Simulation summary

PET-OMAD-S+D3(BJ) (machine-learned potential) predicts that NaMgSb [P4/nmm] (+1% strain applied along the [110] axis) has an energy relative to the unstrained cell of 0.313 meV/atom and a uniaxial stress, positive in tension of 0.401 GPa.